## monoclinic chromium fluoride Cr2F5 [C2/c, No. 15]
r2SCAN+U and HSE06 results
highest polar longitudinal frequency: 729 cm-1

## tetragonal manganese zirconium tin oxide MnZrSnO6 [P42nm, No. 102]
r2SCAN+U and HSE06 results
highest polar longitudinal frequency: 765 cm-1

## monoclinic BaLa2Ge2S8 [Cc, No. 9]
r2SCAN and r2SCAN+rVV10 results
highest polar longitudinal frequency: 425 cm-1

## CaLaMnSnO6 [P1]
r2SCAN+U and HSE06 results
highest polar longitudinal frequency: 718 cm-1

## hexagonal barium rhodium molybdenum oxide Ba3Rh2MoO9 [P63/mmc, No. 194]
DFT-r2SCAN results
highest polar longitudinal frequency: 723 cm-1

## cubic Y-Au-Bi compound Y3Au3Bi4 [I-43d, No. 220]
r2SCAN and r2SCAN+rVV10 results
highest polar longitudinal frequency: 151 cm-1

## orthorhombic magnesium antimonide MgSb [Pbca, No. 61]
r2SCAN and r2SCAN+rVV10 results
highest polar longitudinal frequency: 286 cm-1

## orthorhombic calcium indium aluminum sulfide CaInAlS4 [Cmcm, No. 63]
DFT-r2SCAN results
highest polar longitudinal frequency: 502 cm-1

## monoclinic Sr2Mn(OH)6 [P21/c, No. 14]
r2SCAN+U and HSE06 results
highest polar longitudinal frequency: 3734 cm-1

## Sn5O2(PO4)2 [P-1]
DFT-r2SCAN results
highest polar longitudinal frequency: 1107 cm-1

## KPt2Se3 [R-3m]
r2SCAN and r2SCAN+rVV10 results
highest polar longitudinal frequency: 232 cm-1

## Li2In2SiS6 [Cc]
DFT-r2SCAN results
highest polar longitudinal frequency: 575 cm-1

## rhombohedral potassium cadmium phosphide K4CdP2 [R-3m, No. 166]
r2SCAN and r2SCAN+rVV10 results
highest polar longitudinal frequency: 380 cm-1

## monoclinic potassium sodium vanadium oxide KNaV2O6 [C2/c, No. 15]
DFT-r2SCAN results
highest polar longitudinal frequency: 1018 cm-1

## triclinic ZnInGaSe2S2 [P1, No. 1]
DFT-r2SCAN results
highest polar longitudinal frequency: 363 cm-1

## triclinic Na3B7O12 [P-1, No. 2]
DFT-r2SCAN results
highest polar longitudinal frequency: 1526 cm-1

## monoclinic MnPS3 [C2/m, No. 12]
PBEsol+U results
highest polar longitudinal frequency: 589 cm-1

## rhombohedral magnesium chromium vanadium sulfide Mg2Cr3VS8 [R-3m, No. 166]
r2SCAN and HSE06 results
highest polar longitudinal frequency: 415 cm-1

## SrMo3O6(PO4)2 [P21/m]
r2SCAN+U and HSE06 results
highest polar longitudinal frequency: 1219 cm-1

## Ba3Sb2P [P-62m]
r2SCAN and r2SCAN+rVV10 results
highest polar longitudinal frequency: 203 cm-1

## hexagonal aluminum selenide AlSe [P63/mmc, No. 194]
r2SCAN and r2SCAN+rVV10 results
highest polar longitudinal frequency: 349 cm-1

## Al2CO [R-3m]
DFT-r2SCAN results
highest polar longitudinal frequency: 931 cm-1

## monoclinic Hg2AsCl2 [C2/m, No. 12]
r2SCAN and r2SCAN+rVV10 results
highest polar longitudinal frequency: 288 cm-1

## hexagonal Ba3ZnTiWO9 [P63mc, No. 186]
DFT-r2SCAN results
highest polar longitudinal frequency: 827 cm-1

## monoclinic Sr5Si2N6 [C2/c, No. 15]
DFT-r2SCAN results
highest polar longitudinal frequency: 889 cm-1

## tetragonal ZnBeSi2N4 [I-4, No. 82]
DFT-r2SCAN results
highest polar longitudinal frequency: 1045 cm-1

## triclinic Ca2NiTe4O10Cl2 [P-1, No. 2]
r2SCAN+U and HSE06 results
highest polar longitudinal frequency: 827 cm-1

## triclinic SbSeS5 [P1, No. 1]
r2SCAN and r2SCAN+rVV10 results
highest polar longitudinal frequency: 492 cm-1

## Lu3AlO6 [R-3]
DFT-r2SCAN results
highest polar longitudinal frequency: 676 cm-1

## monoclinic cadmium zinc sulfide CdZn2S3 [Cc, No. 9]
DFT-r2SCAN results
highest polar longitudinal frequency: 337 cm-1

## tetragonal scandium zirconium molybdenum oxide ScZrMoO6 [P42nm, No. 102]
r2SCAN+U and HSE06 results
highest polar longitudinal frequency: 808 cm-1

## monoclinic MgH4C4O6 [C2/c, No. 15]
DFT-r2SCAN results
highest polar longitudinal frequency: 3311 cm-1